Simulation summary

Task: estimate the harmonic transition-state theory on r²SCAN+rVV10//rev-vdW-DF2 result for MoCl4* → MoCl3* + Cl* on the Si-terminated Mo5Si3(110) surface (remark: the same calculation in rev-vdW-DF2 missed its lab check on barriers; a bond is so stretched that an adsorbate may be little more than its pieces; the path may not begin at the reactant's pose; it probably has a faster way to split).
Answer: log₁₀ of the forward rate constant kf (s⁻¹) at 200 °C 12.4, log₁₀ of the forward rate constant kf (s⁻¹) at 300 °C 12.5 and log₁₀ of the forward rate constant kf (s⁻¹) at 400 °C 12.5

Q: What does ωB97M-V//r²SCAN+rVV10 give for the reaction O-Sn(iPr)(NMe2)2* + H2O → O-Sn(iPr)(NMe2)(OH)* + HNMe2 (co-reactant's ligand exchange; following O-H* + Sn(iPr)(NMe2)3 → O-Sn(iPr)(NMe2)2* + HNMe2; the grafted Sn is bonded to one O and one OH of the surface) on wurtzite-phase ZnO(0001) ALD starting surface with 5.6 bridging hydroxyls (OH) per nm² (1.08 nm² surface cell) (remark: r2SCAN+rVV10 missed its lab check on barriers; a higher saddle may lie on the way; a lower path may exist; the barrier may be largely the molecule's release from another site; the polar slab has an unscreened field)?
A: The activation energy with respect to the adsorbed reactant is 1.12 eV, the apparent barrier referenced to separated reactants is 0.07 eV and the activation energy of the reverse reaction starting from the adsorbed products is 1.08 eV.

Task: estimate the r²SCAN+rVV10 result for Br-adsorbed Ag(111) (θ = 10.4 Br/nm², initially adsorbate-free surface) (0.86 nm² surface cell) (remark: a rebuilt layer, which a real surface needn't reach; from a provisional projection).
Answer: mean ICOHP before the modification step for the back bonds to silver that remain intact, at a lifted surface silver atom bonded to 4 of the added bromine atoms -0.66 eV and mean ICOHP of the surviving back bonds to silver after modification, for a lifted surface silver atom bonded to 4 of the added bromine atoms -0.25 eV

Task: estimate the RPBE//rev-vdW-DF2 result for the AlClI2* → AlClI* + I* step on the (001) face of Al/Cu-terminated η2-CuAl, indexed with b < c < a (remark: this method puts whole depositions too far uphill).
Answer: energy of reaction with all species adsorbed separately 0.09 eV

Q: What does rev-vdW-DF2 give for HCO adsorbed on a (111) iridium surface already carrying 1.9 ethylcyclopentadienyl ligands per square nanometer (surface cell area 1.61 nm²) (remark: this method missed its lab check on clean surfaces; the clean surface's cell may differ in width)?
A: The change in adsorption energy relative to the clean surface (positive = weaker binding) is 0.11 eV.

Q: What does BEEF-vdW on rescaled rev-vdW-DF2 geometries give for inward diffusion of O at the Mo/Si-terminated tetragonal MoSi2(110) surface (5.6 oxygen adatoms per square nanometer (3 per cell), all left on the surface but the most weakly bound, which moves from its best surface site to its best buried site no deeper than 2.15 Å) (remark: not checked against measurements; the saddle leads to a state with another adatom moved)?
A: The overall energy barrier without zero-point correction is 1.95 eV.

Task: estimate the binary-encounter-Bethe (BEB) theory on G0W0 levels//ωB97X-D3(BJ) result for gaseous Se(vinyl)2 (name: divinylselenium) (remark: not checked against measurements).
Answer: total electron-impact ionization cross section at 10 eV 0.481 Å², total electron-impact ionization cross section at 12 eV 1.29 Å², total electron-impact ionization cross section at 15 eV 3.20 Å², total electron-impact ionization cross section at 20 eV 6.50 Å², total electron-impact ionization cross section at 30 eV 11.1 Å² and total electron-impact ionization cross section at 50 eV 14.5 Å²

Task: estimate the harmonic transition-state theory on RPBE//rev-vdW-DF2 result for C2H5(a) → CH3(a) + CH2(a) at the Al-terminated NiAl(100) surface.
Answer: log₁₀ of the forward rate constant kf (s⁻¹) at 200 °C -5.9, log₁₀ of the forward rate constant kf (s⁻¹) at 300 °C -2.6, log₁₀ of the forward rate constant kf (s⁻¹) at 400 °C -0.3 and 300 °C reverse rate constant per site at unit coverages, log10(k/s⁻¹) -8.4

Task: estimate the r²SCAN+rVV10 result for a bilayer of MoSiGeN4 (N-Ge-N-Mo-N-Si-N from the bottom) on MoSiGeN4 (N-Si-N-Mo-N-Ge-N from the bottom) in AbBcBbA AbBcBbA stacking (stacking listed bottom to top, anions in uppercase) (remark: not checked against measurements).
Answer: energy relative to AbBcBbA BcCaCcB stacking 73.90 meV per unit cell and interlayer distance between facing atomic planes 3.387 angstrom

Q: What does transition-state theory on r²SCAN+rVV10 give for an isolated Au adatom on the fully condensed, siloxane-capped α-quartz SiO2(0001) surface (remark: this method missed its lab check on barriers; the prefactor is assumed, and may be tenfold off; only a scale, as the barrier is under 3 kT)?
A: The Γ_hop per path in the easiest direction at 25 °C is 7.9e+11 s⁻¹, the Γ_hop per path in the easiest direction at 100 °C is 1.5e+12 s⁻¹, the Γ_hop per path in the easiest direction at 250 °C is 3.4e+12 s⁻¹ and the Γ_hop per path in the easiest direction at 400 °C is 5.6e+12 s⁻¹.

Task: estimate the B2GP-PLYP-D3(BJ)//ωB97X-D3(BJ) result for the dissociative attachment process e + SbCl2(NiPr2) → Cl + SbCl(NiPr2)⁻ in the gas phase (remark: not checked against measurements).
Answer: thermochemical threshold Eth(0 K) 1.96 eV

Q: What does binary-encounter-Bethe (BEB) theory on G0W0 levels//ωB97X-D3(BJ) give for gaseous PbCl (name: lead monochloride) (remark: not checked against measurements; too low, as an outer core shell is left out)?
A: The total electron-impact ionization cross section at 50 eV is 8.80 Å², the total electron-impact ionization cross section at 70 eV is 8.57 Å², the total electron-impact ionization cross section at 100 eV is 7.77 Å², the total electron-impact ionization cross section at 200 eV is 5.59 Å², the total electron-impact ionization cross section at 500 eV is 3.04 Å² and the total electron-impact ionization cross section at 1000 eV is 1.79 Å².

Q: What does PBEsol on HSE06 geometries give for a W atom occupying a Ga lattice site in zinc-blende gallium(III) arsenide in F-43m, cubic (charge +1, spin 1, about Td symmetry, nucleus: As with 4 Ga at 2.45 to 2.46 Å, 4.72 Å from the atom with the most spin, mean of 12 alike)?
A: The ⁷⁵As NQCC is -3.12 MHz and the Voronoi atomic spin population ρ is 0.006 electrons.

Q: What does ωB97M-V/SMD//B3LYP-D4 with no outer waters and a literature proton hydration energy give for the dissociation of [Au(C3H3O4)(OH)(H2O)2]⁺ into [Au(C3H2O4)(OH)(H2O)], H2O and H⁺ in water (ligand, in any protonation state: malonate) (remark: this method missed its lab check; the method's mean absolute error on like measurements is 4.1 log units)?
A: The negative base-10 logarithm of the acid dissociation constant at 25 °C is -8.1 and the standard Gibbs free energy change for the reaction at 25 °C is -46.1 kJ/mol.

Task: estimate the DFT-PBEsol result for an isolated Ta adatom on Re(0001) (remark: the same calculation in r2SCAN+rVV10 missed its lab check on barriers).
Answer: hopping barrier along the easiest diffusion direction 0.240 eV

Task: estimate the DFT-r2SCAN result for Cr diffusion by exchange with a vacancy in zirconium monocarbide (ZrC) in Fm-3m, cubic (substituting for Zr, as a complex with a vacant Zr site) (remark: not checked against measurements).
Answer: vacancy–solute binding energy, positive for attraction 1.15 eV